{"formula": "wurtzite AsGa", "case": "neutral missing As atom (v_As), 36-atom supercell, As-rich conditions", "xc": "DFT-PBEsol", "defect formation energy [eV]": 3.1}
{"formula": "rock-salt InTe", "case": "(110)-oriented surface, 13.1 Å slab", "xc": "DFT (LDA)", "work function [eV]": 4.4}
{"formula": "CdHgPbSeTe2", "sg": "Cm, No. 8", "xc": "PBE0", "remark": "doubtful: it includes the strain energy of another functional's geometry", "energy of mixing from PbCd2SeTe2 and PbHg2SeTe2 in the Cm structure [meV/atom]": 2.790}
{"formula": "Co2Fe3Ni", "sg": "Cmmm, No. 65", "case": "(010)-oriented surface, 17.5 Å slab", "xc": "DFT-PBE", "mean distance to the nearest neighbour [Å]": 2.439, "distance between the film's outermost nuclei [Å]": 15.75, "shortest distance between two atoms [Å]": 2.360}